Simulation summary

Formula; System; Method; Remark; Result
the aqueous equilibrium [Cu(H2O)6]²⁺ + H2PO4⁻ ⇌ [Cu(H2PO4)(H2O)5]⁺ + H2O; ligand, in any protonation state: phosphate; ωB97M-V/SMD//B3LYP-D4 with no outer waters; "this method missed its lab check; the method's mean absolute error on like measurements is 8.1 log units"; "log10 of the binding constant at 25 °C 6.4; standard Gibbs energy of reaction at 25 °C -36.8 kJ/mol"
complex formation equilibrium NH3 + [Pd(H2O)4]²⁺ ⇌ [Pd(NH3)(H2O)3]²⁺ + H2O in aqueous medium; -; ωB97M-V/SMD//B3LYP-D4 with no outer waters; "this method missed its lab check; the method's mean absolute error on like measurements is 8.1 log units"; "log10 of the binding constant at 25 °C 14.9; standard Gibbs energy of reaction at 25 °C -85.0 kJ/mol"
complex formation equilibrium NH3 + [Fe(NH3)3(H2O)3]²⁺ ⇌ [Fe(NH3)4(H2O)2]²⁺ + H2O in aqueous medium; -; PBE0-D3(BJ)/SMD//B3LYP-D4 with 12 explicit outer waters; "the same calculation in ωB97M-V/SMD missed its lab check; the method's mean absolute error on like measurements is 2.2 log units; a species may have a lower form"; log10 of the binding constant at 25 °C 2.1
displacement of one H2O from [Zn(H2O)6]²⁺(aq) by S2O3²⁻(aq) to form [Zn(S2O3)(H2O)5](aq); ligand, in any protonation state: thiosulfate; ωB97M-V/SMD//B3LYP-D4 with no outer waters; "this method missed its lab check; the method's mean absolute error on like measurements is 8.1 log units"; "log10 of the binding constant at 25 °C 10.4; standard Gibbs energy of reaction at 25 °C -59.2 kJ/mol"
formation of [Zn(C2H4NO2)(H2O)4]⁺ from [Zn(H2O)6]²⁺ and C2H4NO2⁻ with release of 2 H2O in aqueous solution; ligand, in any protonation state: glycinate; ωB97M-V/C-PCM//B3LYP-D4 with no outer waters; the same calculation in ωB97M-V/SMD missed its lab check; log10 of the binding constant at 25 °C 16.8
complex formation equilibrium NH3 + [Ni(NH3)4(H2O)2]²⁺ ⇌ [Ni(NH3)5(H2O)]²⁺ + H2O in aqueous medium; -; LC-ωPBE-D3(BJ)/SMD//B3LYP-D4 with no outer waters; "the same calculation in ωB97M-V/SMD missed its lab check; the method's mean absolute error on like measurements is 8.8 log units"; log10 of the binding constant at 25 °C 3.9
aqueous complex-formation reaction Zn(HO2)(H2O)5⁺ + HO2⁻ = Zn(HO2)2(H2O)3⁰ + 2 H2O; ligand, in any protonation state: peroxide; r2SCAN-D4/SMD//B3LYP-D4 with 12 explicit outer waters; "the same calculation in ωB97M-V/SMD missed its lab check; the method's mean absolute error on like measurements is 1.9 log units"; log10 of the binding constant at 25 °C 1.7
the aqueous equilibrium [Sc(H2O)7]³⁺ + C4H4O6²⁻ ⇌ [Sc(C4H4O6)(H2O)4]⁺ + 3 H2O; ligand, in any protonation state: L-tartrate; r2SCAN-D4/SMD//B3LYP-D4 with no outer waters; "the same calculation in ωB97M-V/SMD missed its lab check; the method's mean absolute error on like measurements is 8.8 log units"; log10 of the binding constant at 25 °C 18.6
reaction of [Zn(H2O)6]²⁺ with CHN4⁻ in water to give [Zn(CHN4)(H2O)5]⁺ and H2O; ligand, in any protonation state: tetrazolate; ωB97M-V/SMD//B3LYP-D4 with 12 explicit outer waters; "this method missed its lab check; the method's mean absolute error on like measurements is 1.8 log units"; "log10 of the binding constant at 25 °C 5.1; standard Gibbs energy of reaction at 25 °C -29.1 kJ/mol"
reaction of [Ni(H2O)6]²⁺ with NCS⁻ in water to give [Ni(NCS)(H2O)5]⁺ and H2O; ligand, in any protonation state: thiocyanate; ωB97M-V/C-PCM//B3LYP-D4 with no outer waters; the same calculation in ωB97M-V/SMD missed its lab check; log10 of the binding constant at 25 °C 7.8
the aqueous equilibrium [Pb(H2O)6]²⁺ + C2H3N3 ⇌ [Pb(C2H3N3)(H2O)5]²⁺ + H2O; ligand, in any protonation state: 1,2,4-triazole; ωB97M-V/SMD//B3LYP-D4 with no outer waters; "this method missed its lab check; the method's mean absolute error on like measurements is 8.1 log units"; "log10 of the binding constant at 25 °C -1.2; standard Gibbs energy of reaction at 25 °C 7.0 kJ/mol"
complex formation equilibrium C2H3N3 + [Cu(H2O)6]²⁺ ⇌ [Cu(C2H3N3)(H2O)5]²⁺ + H2O in aqueous medium; ligand, in any protonation state: 1,2,4-triazole; LC-ωPBE-D3(BJ)/SMD//B3LYP-D4 with no outer waters; "the same calculation in ωB97M-V/SMD missed its lab check; the method's mean absolute error on like measurements is 8.8 log units"; log10 of the binding constant at 25 °C 5.1